We ran HSE06 on a N-site vacancy adjacent to Mg incorporated on the B sublattice in h-boron nitride (space group No. 194) (at the measured lattice, charge +1, spin 1/2, about Cs symmetry, nucleus: B with 3 N at 1.44 to 1.45 Å, 3.78 Å from the atom with the most spin, mean of 2 alike) (remark: in a test radical the isotropic part was over 25% off the all-electron value) and found that its principal ¹¹B hyperfine coupling constant of smallest magnitude is 2.60 MHz, its intermediate-magnitude principal value of the ¹¹B hyperfine tensor is 2.80 MHz, its principal ¹¹B hyperfine coupling constant with the largest absolute value is 5.08 MHz and its core spin-polarisation contribution to the ¹¹B Fermi contact term is -0.30 MHz.
We ran HSE06 on B incorporated on the Si sublattice adjacent to B incorporated on the Si sublattice in disilicon dinitride oxide (space group No. 36) (charge -1, spin 1/2, about C1 symmetry, nucleus: B with 1 O at 1.46 Å and 3 N at 1.55 to 1.68 Å, part of the defect, 1.68 Å from the atom with the most spin) (remark: in a test radical the isotropic part was over 25% off the all-electron value) and found that its principal ¹¹B hyperfine coupling constant of smallest magnitude is -11.0 MHz, its intermediate-magnitude principal value of the ¹¹B hyperfine tensor is -16.5 MHz, its principal ¹¹B hyperfine coupling constant with the largest absolute value is -17.7 MHz and its core spin-polarisation contribution to the ¹¹B Fermi contact term is 1.85 MHz.